{"compound": "V3MnAs2", "space_group": "Pm", "method": "DFT (PBE)", "energy of formation [eV/atom]": -0.30}